Y3Rh2In3 (space group P-62m) | r2SCAN meta-GGA | magnitude of e²qQ/h at the In site 191 MHz | position of the highest-frequency peak in the indium NQR spectrum 30.5 MHz
orthorhombic PaLiRbS3 (space group Cmcm) | r²SCAN+rVV10 | magnitude of e²qQ/h at the Li site 0.051 MHz | position of the highest-frequency peak in the lithium NQR spectrum 0.029 MHz